* clean Ru(0001) surface versus an a-SiO2 surface with 4.1 OH groups per nm², initial uptake of TaCl5 after the inhibitor aniline (100 Pa; a layer with a one-molecule gap in each cell wherever it stays), 10 Pa precursor partial pressure: transition-state theory on r2SCAN+rVV10 (no better than guessing on published processes) (remark: this method missed its lab check on sticking probabilities; first steps on ideal surfaces, not a film's selectivity; one patch of a glass that a learned potential made; the slab has a lower form; this approach missed its lab check on selectivity; uptake on Ru(0001) may be too high) log10 of the ratio of the uptake rate on Ru(0001) to that on SiO2 at 250 °C 0.0, log10 of the ratio of the uptake rate on Ru(0001) to that on SiO2 at 400 °C 0.2, log10 of the ratio of the uptake rate on Ru(0001) to that on SiO2 at 550 °C 0.4